Calculated properties

* bare Ru(0001) surface, reaction Hf(NMe2)4 → C8H23HfN4* + H* (by C-H scission; Hf(NMe2)4 = tetrakis(dimethylamido)hafnium) at a full inhibitor layer of butyltrihydroxysilane (bound by Si(nBu)(OH)3 → SiC4H11O3* + ½ H2; 5.1 per nm²), cell footprint 1.57 nm², gas pressure set to 10 Pa: transition-state theory on r2SCAN+rVV10 (remark: not checked against measurements; from a constrained structure, not a true saddle; with estimated vibrations) log10 A (s⁻¹), reaction from the adsorbed state, 250 °C 8.6, log10 of the surface reaction rate constant relative to the adsorbed state, k in s⁻¹, T = 250 °C -51.3